{"compound": "Ba2Ir0.267Sn0.733O4", "space_group": "I4/mmm", "system": "random alloy", "method": "r²SCAN", "mixing enthalpy [meV per atom]": 1.4, "regular-solution interaction parameter [eV per shared site]": 0.051, "net magnetic spin moment μ_spin [μB/atom]": 0.04, "density [g/cm³]": 6.99, "volume expansion relative to Vegard's rule [%]": 0.2}
{"compound": "Pt₀.₅Pd₁.₅Al₃", "space_group": "P3̄m1, no. 164", "system": "disordered solid solution", "method": "r²SCAN", "mixing enthalpy [meV per atom]": -0.7, "regular-solution interaction parameter [eV per shared site]": -0.009, "density [g/cm³]": 7.06, "volume expansion relative to Vegard's rule [%]": 0.0}
{"compound": "In₂.₁₆₇Sc₃.₈₃₃WO₁₂", "space_group": "R3̄, no. 148", "system": "disordered solid solution", "method": "r²SCAN", "mixing enthalpy [meV per atom]": 14.6, "regular-solution interaction parameter [eV per shared site]": 0.200, "density [g/cm³]": 5.95, "volume expansion relative to Vegard's rule [%]": 0.2}
{"compound": "In₀.₂₅Ga₀.₇₅Se", "space_group": "P6₃/mmc, no. 194", "system": "disordered solid solution", "method": "r2SCAN+rVV10", "mixing enthalpy [meV per atom]": 10.9, "regular-solution interaction parameter [eV per shared site]": 0.117, "density [g/cm³]": 5.14, "volume expansion relative to Vegard's rule [%]": 0.2}